Calculated properties

Task: estimate the r2SCAN+rVV10 result for the etch step (*Ge)2(*SiH)GeH + Cl(g) → (*Ge)2(*SiH)Ge• + HCl(g) (Cl• taking H) on hydrogen-passivated Si0.5Ge0.5(100)-2×1 surface with a single H bonded to every dimer atom (1.22 nm² slab model) (remark: one random arrangement of the alloy).
Answer: change in outward dipole moment per cell after the reaction step and removal of any gaseous product, relative to the surface before the step -0.02 e Å

Q: What does HSE give for an N atom (bonded to 3 Si at 1.76 to 1.82 Å; 3.3 Å from the defect's centre; 1.5 Å into the amorphous Si3N4 from the interface at the N face (000-1) of Al0.25Ga0.75N) at an N vacancy (charge +1; 1.4 Å into the amorphous Si3N4 from the interface at the N face (000-1) of Al0.25Ga0.75N) in a stack of Si3N4/Al0.25Ga0.75N stack with interfaces on the polar Al0.25Ga0.75N faces (remark: one small model of the interface; atoms move off their sites)?
A: The ground-state intrinsic atomic orbital (IAO) charge on the nitrogen atom is -1.07 e.

Q: What does LDA give for TiO2 (anatase, 8 f.u.) with Y on 2 of the Ti sites and Cl on 2 of the O sites (lowest-energy configuration found, relaxed to zero stress, space group P-1, parent anatase axes with a ≤ b, single domain at 0 K and constant strain) (remark: the same calculation in r2SCAN+rVV10 missed its lab check; functionals give different forms of the anatase cell)?
A: The smallest principal component of the static permittivity tensor is 15.2, the intermediate principal static relative permittivity is 27.5 and the largest eigenvalue of the static dielectric tensor is 44.9.

Task: estimate the r2SCAN+rVV10 result for a rearranged form of bare monoclinic HfO2(001), after replacing 8.5 O per nm² by 2 F each (1.05 nm² cell) (remark: a rebuilt layer, which a real surface needn't reach).
Answer: ⟨q_Bader⟩, added F, CN_Hf = 2 -0.74 e and mean F-Hf bond distance for added F coordinated to 2 Hf 2.082 Å

Task: estimate the LAK on r2SCAN geometries result for a Ga atom (bonded to 4 O; 3.21 Å from the defect) at interstitial H (charge -1; as a hydroxyl; nearest metals Ga at 2.4 Å, In at 2.7 Å, Ga at 2.7 Å, In at 2.9 Å and Ga at 3.2 Å) in a-InGaZnO4 (cooling rate 3 K/ps) (remark: such values missed their lab check; a learned potential made the glass; it may ionize in a larger cell; metals trap two of the electrons, and in HSE06 such forms are almost never as stable as charge +1).
Answer: ⁷¹Ga quadrupole coupling C_Q (eQV_zz/h) 11.8 MHz

Task: estimate the r2SCAN on r2SCAN+rVV10 geometries result for a Cl atom (in BCl2; bonded to B; one of 2 alike) of reacted BCl3 (split into BCl2 (on O) and Cl (on Si)) on dehydrated amorphous SiO2 with strained, exposed Si sites and 1.4 free OH/nm² (adsorbed at a surface density of 0.69 × 10¹⁴ per cm²) (remark: one small patch, and a learned potential made the glass; the surface is metastable, as it has a lower form; other products may be lower).
Answer: ground-state Bader charge of Cl -0.70 e, Bader atomic charge q(Cl) in the core-hole final state, hole charge counted 0.07 e, adsorbate's uptake of Bader electrons in response to core ionisation (overstates the charge transfer) 0.14 and range of initial-state Cl 2p3/2 core-level shifts among like atoms (max − min) 0.09 eV

Task: estimate the r²SCAN result for wurtzite ZnO with Be on 16.7% of the cation sites (stress-free, one quasi-random Zn40Be8O48 cell) (remark: not checked against measurements).
Answer: longitudinal acoustic velocity along c (open circuit) 6.84 km s⁻¹

Q: What does scalar-relativistic PBE0 give for the isolated neutral Ru–Te diatomic system (lowest-energy state found, zero impact parameter, as a function of c.m. collision energy) (remark: not checked against measurements)?
A: The r_min at 1000 eV is 0.712 Å and the r_min at 3000 eV is 0.513 Å.

Task: estimate the HISS result for V_N defect in the interface region of Si4O5N2 on Si(001) (4.1 Å from interface 1 in a-Si4O5N2, coordinated by 3 Si) (remark: one site in one model; a metastable level in HSE06; the defect moves or rebonds away from this site; includes a wider rearrangement of the stack; the same calculation in HSE06 missed its lab check).
Answer: +1/0 CTL with respect to the VBM of Si 1.17 eV

Q: What does rev-vdW-DF2//r2SCAN+rVV10 give for the reaction CH3* → CH3(g) (desorption of a radical) at a surface Ga atom on otherwise clean (110)-oriented GaSb surface (next to an unterminated Sb atom, 1.58 nm² supercell) (remark: not checked against measurements)?
A: The energy cost of desorption is 1.65 eV.

Task: estimate the r2SCAN-D4//ωB97X-D3(BJ) result for gaseous MoO(OMe)⁺ (triplet, cation of: methoxooxomolybdenum) (remark: the singlet is spin-contaminated, so the true gap is probably about twice this).
Answer: electronic energy of the singlet state with respect to the triplet state 0.16 eV

Task: estimate the r²SCAN result for hcp Ru asymmetric 86° GB (8 -9 1 5)/(4 -3 -1 -15) with interstitial O (stability rank 74 (of 143 sites, from the most stable down) by ML interatomic potential, 0.97 solute atoms per nm² of area).
Answer: nearest-neighbor O-Ru distance (shortest) 2.00 Å, Bader partial charge on the O solute -0.99 e and Voronoi cell volume of the O solute 10.8 Å³